Simulation summary

## In4AlSb5 (I-4m2)
GGA-PBEsol results
polycrystalline shear modulus in the Voigt-Reuss-Hill approximation: 21.81 GPa
polycrystalline Young's modulus (Hill): 56.20 GPa
C11: 77.83 GPa
C12: 21.40 GPa
C13: 34.43 GPa
C33: 62.50 GPa

## NbLiCu4 (F-43m)
HSE results
formation enthalpy: 0.23 eV atom⁻¹

## orthorhombic Li2MgBr4 (Cmmm)
GGA-PBEsol results
static εr: 9.4

## orthorhombic TaRu5 (Amm2)
r²SCAN results
cell parameter a: 4.346 angstrom
b-axis lattice constant: 8.241 angstrom
c-axis length: 4.755 angstrom
ρ_calc: 13.38 g/cm3
mean NN distance: 2.681 angstrom
average distance between Ta and its 12 nearest neighbours: 2.738 angstrom

## rhombohedral Ga3B2P3Sb2 (R3m), biaxial ε∥ = +1%, (0001) plane
HSE results
average DOS within approximately ±0.2 eV of the Fermi level: 0.059 states/eV per atom
energy difference ΔE with respect to the unstrained lattice: 2.311 meV atom⁻¹
average in-plane stress (σxx + σyy)/2 (tensile > 0): 1.837 GPa

## cubic Y3GeC (Pm-3m)
GGA-PBEsol results
average DOS within approximately ±0.4 eV of the Fermi level: 0.409 states/eV per atom
maximum zone-centre vibrational frequency of the computational cell: 517.2 cm⁻¹

## tetragonal ZnInAl (P4/nmm)
PET-OMAD-S (machine-learned potential) results
bulk modulus B0: 60 GPa

## orthorhombic ordered Cs0.25Rb0.75CN (Fmm2)
r²SCAN results
remark: doubtful
directional harmonic mean hole mass ⟨1/mh*⟩⁻¹: 3.339 mₑ